SevenNet-l3i5 (machine-learned potential) run on LiAuSn(11-20) surface (space group P63/mmc, No. 194), 4.7-Å-thick slab finished: surface energy γ = 0.4 J/m²
HSE06@PBE run on antifluorite Li2S (space group Fm-3m), (111) surface, 9.9 Å film finished: computed E_g (direct) = 4.385 eV